Calculated properties

compound, space group, case, method, remark, formation energy E_f [eV]
ZrGeSiN4, I212121, "neutral Li interstitial, 28-atom cell, from the pure elements", optB88-vdW, doubtful: it includes the strain energy of another functional's geometry, 1.9
BiPtBaO6, "P312, #149", "neutral Cu_i center, 27-atom host supercell, chemical potentials taken from the elemental phases", SevenNet-l3i5 (machine-learned potential), -, -0.9